DFT results

With r2SCAN+rVV10, we obtain for YI (space group R-3m) a least plasma energy over polarisations of 0.98 eV, a share of sunlight that a flat surface absorbs of 72 %, a plasmonic quality −ε1/ε2 at 633 nm of 0.00, a reflectance at 633 nm of 28 %, a transmittance of daylight through a film 10 nm thick of 47 % and a contrast of the reflectance between polarisations at 633 nm of 5 points.
With r2SCAN, we obtain for Li2Ga2Te3S (space group C2) a computed band gap of 2.25 eV.